Within DD-r²SCANH, zircon-type HfSiO₄ is found to have a calculated largest spacing between adjacent energy levels near the Fermi level of 8.667 eV and a calculated occupied-unoccupied gap of 8.667 eV. In experiments on HfSiO4 (amorphous), the band gap is 6.0 eV. the Ti₃RuPd₄(110) surface (P4/mmm) (4.5 Å film) was studied in HSE06, where its work function Φ equals 4.29 eV. Within HISS, the (110) surface of RbTlS (C2/m) (4.2 Å film) is found to have a calculated smallest direct gap of 2.655 eV. Pt₃Cu₂Al₃ (P4mm) was studied in r²SCAN+rVV10, where its DOS near EF (about ±0.4 eV) equals 0.341 states/eV per atom. Within r2SCAN, Mg₄Pt₂GaSi (P-6m2) is found to have an a-axis lattice constant of 4.313 Å and a c-axis length of 8.575 Å. A Zn_Al⁰ center in Ag₃Zn₃Al (P6₃/m) (28-atom cell) was studied in N12 (remark: doubtful), where its DOS near EF (about ±0.4 eV) equals 0.241 states/eV per atom. NaLiTe (P-62m) was studied in HSE06, where its ΔHf equals -1.10 eV/atom. NbCo4Al5 (P4/mmm) was studied in PBEsol, where its B0 equals 182 GPa.